compound  symmetry  system  theory  remark  result
monoclinic hafnium(IV) oxide  P21/c  (Al_Hf–Al_Hf) defect complex, charge -1, spin 1/2, about C1 symmetry, nucleus: Hf with 7 O at 2.02 to 2.32 Å, 2.18 Å from the atom with the most spin  HSE06  this charge is never the stable one  spin-up minus spin-down electron count in the atom's Voronoi cell -0.004 electrons; atomic d spin population ρ_d (PAW sphere) -0.006 electrons
Si2N2O  Cmc21  Ni on Si's site, charge -2, spin 1, about C1 symmetry, nucleus: Si with 1 O at 1.57 Å and 3 N at 1.74 to 1.75 Å, 3.06 Å from the atom with the most spin  PBEsol on HSE06 geometries  -  spin-up minus spin-down electron count in the atom's Voronoi cell 0.008 electrons
alpha-germanium  -  (P_Ge–Vac_Ge) defect complex, at the measured lattice, charge -2, spin 1/2, about Cs symmetry, nucleus: Ge with 4 Ge at 2.46 to 2.53 Å, 2.53 Å from the atom with the most spin, mean of 2 alike  HSE06  probably depends on the cell's size; sensitive to the k-mesh  spin-up minus spin-down electron count in the atom's Voronoi cell 0.070 electrons; N_s↑ − N_s↓ in the atom's PAW sphere 0.008 electrons; p-orbital spin population in the atom's PAW sphere 0.032 electrons; atomic d spin population ρ_d (PAW sphere) 0.002 electrons
alpha-aluminum(III) oxide  -  (Y_Al–Y_Al) defect complex, charge -1, spin 1/2, about C1 symmetry, nucleus: Y with 7 O at 2.09 to 3.02 Å, part of the defect, 3.25 Å from the atom with the most spin  r2SCAN on HSE06 geometries  -  spin-up minus spin-down electron count in the atom's Voronoi cell 0.257 electrons
wurtzite zinc monoxide  -  Mo_Zn center, charge +3, spin 1/2, about Cs symmetry, nucleus: Mo with 5 O at 1.79 to 2.16 Å, part of the defect and with the most spin  r2SCAN on HSE06 geometries  -  spin-up minus spin-down electron count in the atom's Voronoi cell 0.780 electrons
zinc-blende indium monophosphide  -  In_P center, charge +1, spin 3/2, about Td symmetry, nucleus: In with 3 P at 2.54 Å and 1 In at 2.84 Å, 2.84 Å from the atom with the most spin, mean of 4 alike  r2SCAN on HSE06 geometries  -  spin-up minus spin-down electron count in the atom's Voronoi cell 0.205 electrons
4H-carborundum  -  (C_Si–Cl_C) defect complex, 4H polytype, charge 0, spin 1/2, on the hexagonal site of C and the quasi-cubic site of Si, about Cs symmetry, nucleus: Si with 4 C at 1.88 to 1.89 Å, 2.65 Å from the atom with the most spin  HSE06  -  spin-up minus spin-down electron count in the atom's Voronoi cell 0.056 electrons; N_s↑ − N_s↓ in the atom's PAW sphere 0.003 electrons; p-orbital spin population in the atom's PAW sphere 0.001 electrons; atomic d spin population ρ_d (PAW sphere) 0.014 electrons
HfZrO4  Pc  Ta on Hf's site next to interstitial H, polar orthorhombic phase, Hf and Zr in alternate (001) planes, charge +1, spin 1/2, about C1 symmetry, nucleus: Hf with 7 O at 2.08 to 2.21 Å and 1 H at 2.44 Å, 3.85 Å from the atom with the most spin  HSE06  this charge is never the stable one  spin-up minus spin-down electron count in the atom's Voronoi cell 0.005 electrons; atomic d spin population ρ_d (PAW sphere) 0.005 electrons
cubic gallium monophosphide  -  Ga_P center, charge 0, spin 1, about C3v symmetry, nucleus: Ga with 1 Ga at 2.35 Å and 3 P at 2.36 to 2.37 Å, 2.35 Å from the atom with the most spin  PBEsol on HSE06 geometries  the ground state is unsure  spin-up minus spin-down electron count in the atom's Voronoi cell 0.008 electrons
A-lanthanum sesquioxide  -  Y_La center, charge -1, spin 1/2, about Cs symmetry, nucleus: La with 7 O at 2.37 to 2.90 Å, 3.73 Å from the atom with the most spin, mean of 2 alike  PBEsol on HSE06 geometries  the defect's images may have set the spin's place  spin-up minus spin-down electron count in the atom's Voronoi cell 0.071 electrons
alpha-quartz GeO2  P3121  Ti on Ge's site, charge +1, spin 1/2, about C1 symmetry, nucleus: Ti with 4 O at 1.76 to 1.99 Å, part of the defect, 1.99 Å from the atom with the most spin  HSE06  a lower, rearranged state exists  spin-up minus spin-down electron count in the atom's Voronoi cell -0.041 electrons; N_s↑ − N_s↓ in the atom's PAW sphere -0.003 electrons; p-orbital spin population in the atom's PAW sphere -0.003 electrons; atomic d spin population ρ_d (PAW sphere) -0.041 electrons
diamond cubic Si  Fd-3m  Au on Si's site next to Se on Si's site, charge +1, spin 1, about C3v symmetry, nucleus: Si with 4 Si at 2.35 to 2.36 Å, 7.71 Å from the atom with the most spin, mean of 6 alike  r2SCAN on HSE06 geometries  the ground state is unsure  spin-up minus spin-down electron count in the atom's Voronoi cell 0.016 electrons
beta-Ga2O3  C2/m  Mn on Ga's site, charge -1, spin 5/2, on the Ga site with 6 O at a mean 2.00 Å, about Cs symmetry, nucleus: Mn with 6 O at 2.06 to 2.25 Å, part of the defect and with the most spin  DD-PBE0 on HSE06 geometries  -  spin-up minus spin-down electron count in the atom's Voronoi cell 4.630 electrons
tetragonal rutile tin(IV) oxide  -  Hg_Sn center, charge -1, spin 1/2, about C2h symmetry, nucleus: Hg with 6 O at 2.14 to 2.31 Å, part of the defect and with the most spin  r2SCAN on HSE06 geometries  -  spin-up minus spin-down electron count in the atom's Voronoi cell 0.273 electrons
beta-trisilicon tetranitride  -  (Hf_Si–O_i) defect complex, charge -1, spin 1/2, about C1 symmetry, nucleus: Si with 4 N at 1.76 to 1.85 Å and 1 O at 1.79 Å, 1.79 Å from the atom with the most spin  r2SCAN on HSE06 geometries  this charge is never the stable one  spin-up minus spin-down electron count in the atom's Voronoi cell -0.010 electrons
zinc-blende GaAs  F-43m  Ga on As's site next to Si on As's site, charge 0, spin 1/2, about C1 symmetry, nucleus: Ga with 3 Ga at 2.39 to 2.52 Å, part of the defect and with the most spin  r2SCAN on HSE06 geometries  sensitive to the k-mesh  spin-up minus spin-down electron count in the atom's Voronoi cell 0.207 electrons